Q: What does DFT-LDA give for planar-constrained hexagonal h-AlN with 16.7% of the cations replaced by Mg and 8.33% by V (stress-free, one quasi-random Al36Mg8V4N48 cell) (remark: not checked against measurements)?
A: The total energy difference with respect to the wurtzite phase is 96.5 meV per formula unit.

Q: What does HSE06 on r²SCAN geometries give for an In atom (bonded to 5 O; 2.78 Å from the defect) at interstitial H (charge +1; as a hydroxyl; nearest metals In at 2.5 Å, Zn at 2.7 Å, In at 2.8 Å, Ga at 2.9 Å and In at 3.1 Å) in amorphous In-Ga-Zn-O (In:Ga:Zn = 2:1:2) (remark: such values missed their lab check, which had only other elements; a learned potential made the glass)?
A: The ¹¹⁵In quadrupole coupling C_Q (eQV_zz/h) is 238 MHz.

Task: estimate the r²SCAN-D4//ωB97X-D3(BJ) result for the gas-phase dissociation Ti(OMe)4(OH2) → Ti(OMe)4 + H2O (remark: not checked against measurements).
Answer: dissociation energy at 0 K 0.35 eV

Task: estimate the ωB97M-V//ωB97X-D3(BJ) result for gaseous CH4 (name: methane).
Answer: ΔE_relax (cation, neutral geometry → cation geometry) -1.49 eV

Q: What does r²SCAN+rVV10 give for the band of the bend of OH bonded to two Al (the 2nd highest in wavenumber of 3 such; 2 modes per cell) at the reacting site before the step O-H* + O-HfCl3* → (O)2HfCl2* + HCl (earlier: HfCl4 binds at O-H and loses Cl as HCl) on hydroxylated α-Al2O3(0001) surface with 15.3 bridging OH groups per nm² (1.4 nm² cell) (remark: such values missed their lab check in r2SCAN+rVV10)?
A: The intensity-weighted centroid of the harmonic frequencies is 855 cm-1.

Q: What does HSE06 hybrid DFT give for an interstitial O2 molecule in a-InZnO with In:Zn = 5:1 (Fermi level at the conduction band minimum, against O2 gas) (remark: a learned potential made the glass; not checked against measurements, and a related check on crystals missed; without dispersion)?
A: The std. dev. of E_form over sites bordering voids at charge 0 is 0.27 eV, the std. dev. of E_form over sites bordering voids at charge -1 is 0.37 eV and the std. dev. of E_form over sites bordering voids at charge -2 is 0.39 eV.

Q: What does PBEsol ΔSCF on r²SCAN+rVV10 geometries give for a surface Mo atom (bonded to 2 O and 10 Mo, and to C of the adsorbate; 1.1 Å below the adsorbate-free surface's top heavy atom) beside intact adsorbed RuCpEt(CO)2 on Mo(110) with one threefold-site O atom per two top-layer Mo atoms (2×1 periodicity) (coverage 0.89 per nm²) (remark: its lab check passed, but had no case like this)?
A: The Mo 3d5/2 core-level binding energy (CLBE, Fermi-level reference, aligned to one measured peak) is 228.25 eV and the XPS chemical shift of Mo 3d5/2 from the substrate component is 0.35 eV.

Task: estimate the HSE06 on r²SCAN geometries result for an O atom (bonded to 1 In, 1 Ga and 2 Zn at 1.89 to 2.15 Å) in InGaZnO4 (amorphous) (defect-free, quenched sample 6) (remark: such values missed their lab check; a learned potential made the glass).
Answer: ¹⁷O C_Q 3.82 MHz

Q: What does PBE0-D3(BJ)//ωB97X-D3(BJ) give for gas-phase negative ion formation via e⁻ + SiClBrI2 → SiClI2⁻ + Br (remark: not checked against measurements)?
A: The reaction threshold energy from thermochemistry at 0 K is 0.56 eV.

Task: estimate the RPBE + harmonic transition-state theory on rescaled rev-vdW-DF2 geometries and vibrations result for outdiffusion of carbon at the NiSi2(111) surface with Si termination (2.0 C atoms/nm², from its most stable site up to 2.58 Å deep to that on the surface) (remark: not checked against measurements).
Answer: base-10 logarithm of the rate constant in s⁻¹ at 200 °C 9.3, base-10 logarithm of the rate constant in s⁻¹ at 300 °C 9.9 and base-10 logarithm of the rate constant in s⁻¹ at 400 °C 10.4

Q: What does DFT (PBEsol) give for anatase TiO2 with 1 Be for Ti and 1 interstitial Be in 8 formula units (lowest arrangement found, stress-free, space group P1, the ideal anatase cell's axes a ≤ b) (remark: not checked against measurements; includes local shifts around the defects)?
A: The mean Ti polar displacement along the a axis is 0.015 angstrom, the mean Ti polar displacement along the b axis is 0.018 angstrom and the mean Ti polar displacement ⟨uc⟩ is 0.030 angstrom.

Q: What does HSE06 hybrid DFT give for interstitial C near the interface of SiO2 with the ±c faces of 4H-SiC (2.2 Å into the amorphous SiO2 from interface 2, the C face, (000-1), of 4H-SiC against SiO2, bonded to 2 O + 1 Si at charge +2, bonded to 1 O + 2 Si at charge -2) (remark: one site in one model; one charge is only metastable; this method missed its lab check)?
A: The vertical transition level for charge -2 to -1 above the VBM of 4H-SiC is 3.24 eV, the structural relaxation energy after vertical charging, q = -2 to q = -1 is 0.91 eV and the ΔQ between the relaxed geometries of charge states -1 and -2 is 2.2 amu^½ Å.

Q: What does PBEsol (partly with r²SCAN force constants) + T-matrix and Boltzmann transport give for Ga_B in cubic boron monophosphide (neutral, 1e20 defects/cm³) (remark: the same calculation in r2SCAN missed its lab check)?
A: The average inverse phonon lifetime due to defects at 1.5 THz is 0.19 ns⁻¹, the average inverse phonon lifetime due to defects at 2 THz is 0.71 ns⁻¹, the average inverse phonon lifetime due to defects at 3 THz is 7.2 ns⁻¹, the average inverse phonon lifetime due to defects at 4 THz is 140 ns⁻¹, the average inverse phonon lifetime due to defects at 6 THz is 79 ns⁻¹ and the average inverse phonon lifetime due to defects at 8 THz is 96 ns⁻¹.

Task: estimate the PBEsol ΔSCF on r²SCAN geometries result for the O_N–H_i center in boron nitride (space group F-43m) (charge 0, atom: O with 3 B at 1.55 Å, part of the defect) (remark: such values missed their lab check).
Answer: O 1s core-level binding energy shift relative to substitutional O on the N site in charge state +1 -1.58 eV

Q: What does rev-vdW-DF2 give for Pt substituting for one Ir atom at a depth of 0.3 Å in Al/Ir-terminated IrAl(110)?
A: The Pt height above the topmost atoms of the clean surface is -0.20 angstrom, the off-site relaxation distance of platinum is 0.05 angstrom, the shortest Pt–Al distance is 2.54 angstrom, the shortest Pt–Ir distance is 2.98 angstrom, the Bader charge of the platinum atom is -1.88 e and the maximum host-atom displacement Δr_max is 0.03 angstrom.

Task: estimate the HSE06-D3(BJ)//r²SCAN+rVV10 result for the reaction SiHCl* → Si* + HCl(g) (elimination from an adsorbed fragment; the group's Cl leaves with one of its own H atoms) bridging neighbouring atoms of two dimers in one row (Si and Si) on 2×1-reconstructed Si(001), otherwise H-terminated (2.36 nm² cell) (remark: not checked against measurements; the reference surface relaxed to a lower form).
Answer: energy of reaction to the separated products 2.23 eV, energy of reaction to the adsorbed products (desorption not included) 1.98 eV and desorption energy of the gaseous product 0.25 eV

Task: estimate the LAK + defect scattering theory result for Si vacancy in ZrSi2 (space group Cmcm) (the 4c Si site whose nearest neighbor is Si at 2.60 Å) (remark: not checked against measurements).
Answer: orientationally averaged specific residual resistivity (dilute limit) 45.7 μΩ cm per at.%

Task: estimate the CCSD(T)//ωB97X-D3(BJ) result for gas-phase negative ion formation via e⁻ + WOF4 → WF4⁻ + O (remark: not checked against measurements; a large triples correction).
Answer: reaction threshold energy from thermochemistry at 0 K 5.08 eV

Task: estimate the r²SCAN+rVV10 result for the reaction Si-F + HCl → Si-Cl + HF of one molecule with one Si-F bond in fluorosilicate glass (SiOF) with 7% F (modelled as Si36F8O68) (at one 1.58 Å bond picked for a low transition state, with the attacked Si bonded to F at 1.58, O at 1.61, O at 1.61 and O at 1.61 Å, and the leaving F to 1 Si) (remark: this method missed its lab check on reaction energies; the glass is a bond-switching model).
Answer: reaction Gibbs energy including by-product desorption to the gas phase at 25 °C and 1 bar of each gas 0.52 eV, reaction Gibbs energy including by-product desorption to the gas phase at 400 °C and 1 bar of each gas 0.52 eV and reaction Gibbs energy including by-product desorption to the gas phase at 900 °C and 1 bar of each gas 0.52 eV

Q: What does scalar-relativistic r²SCAN give for an isolated pair of neutral As and La atoms (lowest electronic state found, the interaction energy over the bare nuclei's repulsion) (remark: not checked against measurements; r2SCAN's free La atom has a configuration that isn't the lowest in CCSD(T))?
A: The ratio of the interatomic potential to the unscreened nuclear Coulomb repulsion at 1.1 Å is 0.00580, the ratio of the interatomic potential to the unscreened nuclear Coulomb repulsion at 1.2 Å is 0.00428, the ratio of the interatomic potential to the unscreened nuclear Coulomb repulsion at 1.3 Å is 0.00312, the ratio of the interatomic potential to the unscreened nuclear Coulomb repulsion at 1.4 Å is 0.00223, the ratio of the interatomic potential to the unscreened nuclear Coulomb repulsion at 1.5 Å is 0.00156 and the ratio of the interatomic potential to the unscreened nuclear Coulomb repulsion at 1.6 Å is 0.00105.

Q: What does RPBE on r²SCAN geometries give for Cu migration by the interstitial mechanism in VN (space group P-6m2) (remark: not checked against measurements)?
A: The barrier to long-range 3D migration is 2.84 eV and the transition-state solution energy of Cu, highest saddle, vs. elemental bulk Cu is 11.27 eV.

Q: What does r2SCAN meta-GGA give for interstitial N at the metastable form of the coincidence interface of Al-terminated θ-CuAl2(001) with Ta-terminated WC-type TaN(0001) (one solute atom per 1.08 nm², matched at 3:15 surface cells, rotated by 15°, TaN strained by 0.1% and -3.7%) (remark: this method missed its lab check; an idealized interface, with no sites tried inside the TaN; the clean interface may be only metastable; the host has moments that may be an artifact; the conductor would break within itself first; the fracture surfaces are metastable)?
A: The Rice-Wang change in work of separation per solute atom, solute on the TaN fracture surface (negative if embrittling) is -0.93 eV and the solute effect on work of separation, ΔW_sep per unit area, solute on the TaN cleavage surface is -0.14 J/m2.

Q: What does HISS give for an O vacancy with 2 N in place of 2 O beside it near the interface of amorphous SiO2 on amorphous InGaZnO4 (1.3 Å into the amorphous InGaZnO4 from interface 1) (remark: one site in one model; the defect moves or rebonds away from this site; a nearby site is lower; a lower state of another sort isn't counted; includes a wider rearrangement of the stack; an unsure charge correction; the same calculation in HSE06 missed its lab check)?
A: The thermodynamic charge-state transition energy (+4/+3) measured from the valence band top of amorphous InGaZnO4 is 1.98 eV.

Task: estimate the DFT (PBEsol) result for Zr-doped SrTiO3 perovskite (1 Zr replacing Ti per 4 f.u.) ((111) film clamped to the lattice of SrRuO3, space group P1) (remark: not checked against measurements; for one orientation of the dopants).
Answer: computed bandgap energy 2.22 eV

Task: estimate the PBEsol on r²SCAN+rVV10 geometries result for perovskite-type SrTiO3 in which lanthanum replaces 1 of the strontium atoms and nitrogen replaces 1 of the oxygen atoms in 8 formula units (lowest arrangement found, stress-free, space group P1, pseudocubic axes a ≤ b ≤ c) (remark: not checked against measurements).
Answer: mean Z*aa(Ti) 6.99 e, site-averaged b-axis Born effective charge of titanium 6.96 e, average dynamical effective charge of titanium in the c direction 7.30 e, mean Z*aa(O) -3.27 e, site-averaged b-axis Born effective charge of oxygen -3.26 e and average dynamical effective charge of oxygen in the c direction -3.19 e

Task: estimate the B2GP-PLYP-D3(BJ)//ωB97X-D3(BJ) result for the gas-phase dissociation Sn(allyl)Cl3 → SnCl3 + allyl (remark: not checked against measurements).
Answer: dissociation energy at 0 K 2.28 eV

Q: What does HSE06 band edges on the r²SCAN+rVV10 line-up give for a shorted metal-ferroelectric-metal structure of Pca2_1 Hf0.5Zr0.5O2(001) with Mo(110) as top and bottom electrodes (8 cation planes thick, ordered alloy, bcc Mo strained to fit the film, abrupt single-domain model, polarization counted from cubic fluorite, with 1/2 O removed and 1/2 F added for each outermost cation at its top interface, polarized toward the top interface) (remark: this method missed its lab check)?
A: The electron Schottky barrier height with polarization pointing away from the interface is 2.08 eV, the n-type SBH (polarization into the interface) is 1.95 eV, the p-type SBH (polarization away from the interface) is 3.69 eV and the hole barrier height for polarization directed toward the interface is 3.82 eV.

Q: What does PBEsol + Boltzmann transport give for Hf2Si (space group I4/mcm) (remark: the same calculation in r2SCAN missed its lab check)?
A: The electrical resistivity due to phonon scattering at 295 K, current along a is 32.5 μΩ-cm, the ρc(295 K), phonon-limited is 12.6 μΩ-cm and the orientationally averaged phonon-limited resistivity at 295 K is 21.3 μΩ-cm.

Task: estimate the HISS result for a Se vacancy with added 2 H near the interface of amorphous HfO2 on monolayer WSe2 (1.6 Å into the monolayer WSe2 from interface 1) (remark: one site in one model; shallow levels aren't counted).
Answer: charge state of lowest formation energy for EF at the WSe2 monolayer VBM 2 e and q_stable (EF = E_CBM of monolayer WSe2) -3 e

Task: estimate the LAK on r²SCAN geometries result for an O atom (bonded to 1 In and 2 Ga at 1.82 to 2.15 Å) (the lower in coupling of 2 such) in amorphous In-Ga oxide (In:Ga = 3:1) (defect-free, quenched sample 4) (remark: such values missed their lab check; a learned potential made the glass).
Answer: ¹⁷O C_Q -5.13 MHz

Q: What does PBEsol on r²SCAN geometries give for the (111) CTB in indium monoantimonide (space group F-43m) (a rotation twin, under 3% tensile strain along the plane's normal, counting the work against that constant stress) (remark: not checked against measurements)?
A: The planar fault energy is 15.0 mJ/m².

Q: What does PBEsol ΔSCF on HSE06 geometries give for an O atom (bonded to 1 Ga at 1.85 Å, 1 Zn at 1.96 Å and 1 In at 2.17 Å; 2.3 Å into the amorphous InGaZn4O7 from the interface) in a stack of amorphous HfO2 on an amorphous InGaZn4O7 substrate (remark: atoms' shifts narrowly missed their lab check; one small model of the interface)?
A: The O 1s binding energy shift relative to the average inside the amorphous InGaZn4O7 is 0.04 eV, the initial-state O 1s CLS (vs. a-InGaZn4O7 interior average) is -0.02 eV and the final-state screening component of the O 1s XPS shift from the mean line in the bulk-like region of the amorphous InGaZn4O7 is 0.06 eV.